Q: What does WC+SOC give for B1 CaSe (at 3 GPa)?
A: The electron effective mass is 0.35 electron masses.

Q: What does DFT (PBEsol) give for ScInN2 [R-3m] (+3.6% shear strain between [0001] and [1-100])?
A: The electron effective mass is 0.69 electron masses.

Task: estimate the DFT (PBEsol) result for dolomite CaMgC2O6 [R-3] (at 9 GPa).
Answer: electron effective mass 2.06 electron masses

Q: What does GLLB-SC give for HfSiC2 [#160] (remark: doubtful)?
A: The electron effective mass is 0.51 electron masses.

Q: What does DFT (PBE) give for cubic perovskite CsCdBr3 [Pm-3m]?
A: The electron effective mass is 0.15 electron masses.

Task: estimate the DFT (r2SCAN) result for zinc-blende AlAs [F-43m] (-2.4% uniaxial strain along [110]).
Answer: electron effective mass 0.32 electron masses
When unstrained AlAs (zincblende, F-43m) is measured, the electron mass is 0.35 m_e (X minimum).

Task: estimate the PBEsol+U result for ZnSiN2 [#156] (-1% biaxial strain in the (0001) plane).
Answer: electron effective mass 0.28 electron masses

Q: What does DFT (PBE) give for cubic GaP (+1.5% biaxial strain in the (001) plane, other dimensions held) (remark: doubtful: the k-points may have missed a band edge, or a crossing of bands)?
A: The electron effective mass is 0.32 electron masses.
Measurements on GaP (F-43m) find an electron mass of 0.25 m_e (n-type, cyclotron mass, B along [100], pulsed-field cyclotron resonance).

Q: What does GLLB-SC give for AgNO3 [#167] (remark: doubtful)?
A: The electron effective mass is 4.17 electron masses.

Task: estimate the DFT (PBE) result for diamond (C) (-1% biaxial strain in the (001) plane).
Answer: electron effective mass 0.41 electron masses
As measured, unstrained C (diamond, Fd-3m) has an electron mass of 0.386 m_e (single crystal, conductivity, time-resolved cyclotron resonance).

Task: estimate the DFT (PBEsol) result for cubic CsGeBr3 [Pm-3m].
Answer: electron effective mass 0.07 electron masses

Q: What does DFT (PBEsol) give for famatinite Ga3AlAs4?
A: The electron effective mass is 0.05 electron masses.